## cubic TaC, silver at the tantalum position
PBEsol results
remark: not checked against measurements
one third of the trace of the isotropic elastic dipole tensor, Tr(P)/3 (positive if the defect expands the lattice): 6.8 eV

## 3C-SiC in F-43m, vanadium at the silicon position, in its lowest form at each charge
r2SCAN results
remark: not checked against measurements
isotropic elastic dipole in charge state -1 with the Fermi level at the VBM (positive for lattice expansion): 8.4 eV

## diamond-cubic Ge, substitutional iron dopant, in its lowest form at each charge
HSE06 results
remark: the spin is unsure
isotropic elastic dipole in charge state -1 with the Fermi level at the VBM (positive for lattice expansion): 0.9 eV

## zinc-blende CdTe, copper at the cadmium position, in its lowest form at each charge
DD-r²SCAN results
remark: not checked against measurements
isotropic elastic dipole in charge state -1 with the Fermi level at the VBM (positive for lattice expansion): -6.2 eV